Computed values

- cubic TiPdCuAl [F-43m, #216]: r²SCAN elastic shear modulus 50.1 GPa, elastic modulus (E) 136 GPa, Poisson's coefficient ν 0.36, ρ 7.14 g/cc, hydrostatic bulk modulus 162 GPa, Ranganathan–Ostoja-Starzewski anisotropy index 4.1
- tetragonal Nb4CuSi [P4/mcc, #124]: r²SCAN elastic shear modulus 92.9 GPa, elastic modulus (E) 240 GPa, Poisson's coefficient ν 0.29, ρ 7.93 g/cc, hydrostatic bulk modulus 193 GPa, Ranganathan–Ostoja-Starzewski anisotropy index 0.22
- tetragonal La2CoNi3As4 [P-4m2, #115]: r²SCAN elastic shear modulus 65.9 GPa, elastic modulus (E) 167 GPa, Poisson's coefficient ν 0.27, ρ 7.90 g/cc, hydrostatic bulk modulus 120 GPa, Ranganathan–Ostoja-Starzewski anisotropy index 0.17
- tetragonal SrCa2Ag2 [P4/mbm, #127]: r²SCAN elastic shear modulus 10.9 GPa, elastic modulus (E) 29.1 GPa, Poisson's coefficient ν 0.34, ρ 4.16 g/cc, hydrostatic bulk modulus 30.0 GPa, Ranganathan–Ostoja-Starzewski anisotropy index 0.57
- monoclinic CoSbAs [P21/c, #14]: r²SCAN elastic shear modulus 90.8 GPa, elastic modulus (E) 219 GPa, Poisson's coefficient ν 0.21, ρ 8.05 g/cc, hydrostatic bulk modulus 123 GPa, Ranganathan–Ostoja-Starzewski anisotropy index 0.55
- Tl2TeS3 [Pnma]: r2SCAN+rVV10 elastic shear modulus 9.4 GPa, elastic modulus (E) 24.8 GPa, Poisson's coefficient ν 0.32, ρ 6.44 g/cc, hydrostatic bulk modulus 22.0 GPa, Ranganathan–Ostoja-Starzewski anisotropy index 3.3
- hexagonal Ti4SnC2P [P-6m2, #187]: r²SCAN elastic shear modulus 116 GPa, elastic modulus (E) 283 GPa, Poisson's coefficient ν 0.21, ρ 5.51 g/cc, hydrostatic bulk modulus 165 GPa, Ranganathan–Ostoja-Starzewski anisotropy index 0.02
- tetragonal Ru2GeSi [P4/mmm, #123]: r²SCAN elastic shear modulus 100 GPa, elastic modulus (E) 266 GPa, Poisson's coefficient ν 0.33, ρ 9.67 g/cc, hydrostatic bulk modulus 256 GPa, Ranganathan–Ostoja-Starzewski anisotropy index 0.99
- orthorhombic La2PtCuGe4 [Amm2, #38]: r²SCAN elastic shear modulus 48.7 GPa, elastic modulus (E) 125 GPa, Poisson's coefficient ν 0.28, ρ 8.30 g/cc, hydrostatic bulk modulus 95.8 GPa, Ranganathan–Ostoja-Starzewski anisotropy index 0.15
- monoclinic Mn2Pd3Au6 [C2/m, #12]: r²SCAN elastic shear modulus 41.0 GPa, elastic modulus (E) 113 GPa, Poisson's coefficient ν 0.38, ρ 14.9 g/cc, hydrostatic bulk modulus 153 GPa, Ranganathan–Ostoja-Starzewski anisotropy index 0.78
- La2B3C2 [P2/m]: r²SCAN elastic shear modulus 39.0 GPa, elastic modulus (E) 102 GPa, Poisson's coefficient ν 0.31, ρ 5.32 g/cc, hydrostatic bulk modulus 75.5 GPa, Ranganathan–Ostoja-Starzewski anisotropy index 19
- calcium metaborate(I): r²SCAN elastic shear modulus 41.1 GPa, elastic modulus (E) 106 GPa, Poisson's coefficient ν 0.29, ρ 2.71 g/cc, hydrostatic bulk modulus 71.9 GPa, Ranganathan–Ostoja-Starzewski anisotropy index 3.1 [measured: density = 2.702 g/cm³ (I)]
- trigonal CoNi2Cu2 [P-3m1, #164]: r²SCAN elastic shear modulus 79.7 GPa, elastic modulus (E) 211 GPa, Poisson's coefficient ν 0.32, ρ 9.24 g/cc, hydrostatic bulk modulus 196 GPa, Ranganathan–Ostoja-Starzewski anisotropy index 0.87
- orthorhombic Pt3Sb2 [Ibam, #72]: r²SCAN elastic shear modulus 25.4 GPa, elastic modulus (E) 72.2 GPa, Poisson's coefficient ν 0.42, ρ 14.3 g/cc, hydrostatic bulk modulus 149 GPa, Ranganathan–Ostoja-Starzewski anisotropy index 16
- Gd4RhCd [F-43m]: r²SCAN elastic shear modulus 27.5 GPa, elastic modulus (E) 71.3 GPa, Poisson's coefficient ν 0.29, ρ 8.69 g/cc, hydrostatic bulk modulus 58.0 GPa, Ranganathan–Ostoja-Starzewski anisotropy index 0.00
- cubic Gd3Sb5O12 [I-43m, #217]: r²SCAN elastic shear modulus 44.9 GPa, elastic modulus (E) 110 GPa, Poisson's coefficient ν 0.23, ρ 6.55 g/cc, hydrostatic bulk modulus 68.3 GPa, Ranganathan–Ostoja-Starzewski anisotropy index 0.08
- hexagonal MgZr5Al3 [P63/mcm, #193]: r²SCAN elastic shear modulus 63.4 GPa, elastic modulus (E) 157 GPa, Poisson's coefficient ν 0.24, ρ 5.12 g/cc, hydrostatic bulk modulus 101 GPa, Ranganathan–Ostoja-Starzewski anisotropy index 0.11
- trigonal Ti4Si2CN [P-3m1, #164]: r²SCAN elastic shear modulus 128 GPa, elastic modulus (E) 312 GPa, Poisson's coefficient ν 0.22, ρ 4.53 g/cc, hydrostatic bulk modulus 182 GPa, Ranganathan–Ostoja-Starzewski anisotropy index 0.18
- tetragonal CeCo4B4 [P42/nmc, #137]: r²SCAN elastic shear modulus 106 GPa, elastic modulus (E) 276 GPa, Poisson's coefficient ν 0.30, ρ 7.83 g/cc, hydrostatic bulk modulus 231 GPa, Ranganathan–Ostoja-Starzewski anisotropy index 0.95
- hexagonal ScMoC2 [P63/mmc, #194]: r²SCAN elastic shear modulus 94.5 GPa, elastic modulus (E) 252 GPa, Poisson's coefficient ν 0.33, ρ 6.18 g/cc, hydrostatic bulk modulus 255 GPa, Ranganathan–Ostoja-Starzewski anisotropy index 1.7
- hexagonal lutetium scandium oxide [P63/mmc, #194]: r²SCAN elastic shear modulus 76.8 GPa, elastic modulus (E) 200 GPa, Poisson's coefficient ν 0.31, ρ 6.80 g/cc, hydrostatic bulk modulus 170 GPa, Ranganathan–Ostoja-Starzewski anisotropy index 0.10
- tetragonal TiNbO4 [I41md, #109]: r2SCAN+U elastic shear modulus 92.6 GPa, elastic modulus (E) 242 GPa, Poisson's coefficient ν 0.30, ρ 4.97 g/cc, hydrostatic bulk modulus 205 GPa, Ranganathan–Ostoja-Starzewski anisotropy index 1.4
- monoclinic TiPd4Cu [C2/m, #12]: r²SCAN elastic shear modulus 54.9 GPa, elastic modulus (E) 149 GPa, Poisson's coefficient ν 0.36, ρ 10.3 g/cc, hydrostatic bulk modulus 177 GPa, Ranganathan–Ostoja-Starzewski anisotropy index 2.7
- La8Sn3Sb3 [C2]: r2SCAN+rVV10 elastic shear modulus 28.2 GPa, elastic modulus (E) 71.8 GPa, Poisson's coefficient ν 0.27, ρ 6.59 g/cc, hydrostatic bulk modulus 52.7 GPa, Ranganathan–Ostoja-Starzewski anisotropy index 0.21
- tetragonal Mg4NiAu3 [P4/mmm, #123]: r²SCAN elastic shear modulus 36.2 GPa, elastic modulus (E) 96.3 GPa, Poisson's coefficient ν 0.33, ρ 9.36 g/cc, hydrostatic bulk modulus 93.9 GPa, Ranganathan–Ostoja-Starzewski anisotropy index 2.5
- Sc2PtAl [P4/mmm]: r²SCAN elastic shear modulus 51.1 GPa, elastic modulus (E) 133 GPa, Poisson's coefficient ν 0.30, ρ 7.03 g/cc, hydrostatic bulk modulus 108 GPa, Ranganathan–Ostoja-Starzewski anisotropy index 1.1
- monoclinic KLi3Fe(C2O4)3 [C2/c, #15]: r2SCAN+U elastic shear modulus 8.7 GPa, elastic modulus (E) 24.3 GPa, Poisson's coefficient ν 0.39, ρ 2.24 g/cc, hydrostatic bulk modulus 38.0 GPa, Ranganathan–Ostoja-Starzewski anisotropy index 0.23
- tetragonal LiSrN [P42/mmc, #131]: r²SCAN elastic shear modulus 29.5 GPa, elastic modulus (E) 75.7 GPa, Poisson's coefficient ν 0.28, ρ 3.34 g/cc, hydrostatic bulk modulus 58.2 GPa, Ranganathan–Ostoja-Starzewski anisotropy index 0.57
- monoclinic Ba2Mg3Ga2 [C2/m, #12]: r²SCAN elastic shear modulus 18.5 GPa, elastic modulus (E) 45.8 GPa, Poisson's coefficient ν 0.24, ρ 3.88 g/cc, hydrostatic bulk modulus 29.3 GPa, Ranganathan–Ostoja-Starzewski anisotropy index 0.44
- tetragonal ScPd7Ge2 [I4/mmm, #139]: r²SCAN elastic shear modulus 51.9 GPa, elastic modulus (E) 140 GPa, Poisson's coefficient ν 0.35, ρ 9.64 g/cc, hydrostatic bulk modulus 158 GPa, Ranganathan–Ostoja-Starzewski anisotropy index 0.34
- tetragonal Ba2NbVO6 [I4/mmm, #139]: r2SCAN+U elastic shear modulus 99.8 GPa, elastic modulus (E) 249 GPa, Poisson's coefficient ν 0.25, ρ 6.43 g/cc, hydrostatic bulk modulus 165 GPa, Ranganathan–Ostoja-Starzewski anisotropy index 0.06
- monoclinic Y2Co2Zn3 [C2/m, #12]: r²SCAN elastic shear modulus 39.7 GPa, elastic modulus (E) 104 GPa, Poisson's coefficient ν 0.31, ρ 6.68 g/cc, hydrostatic bulk modulus 88.7 GPa, Ranganathan–Ostoja-Starzewski anisotropy index 0.49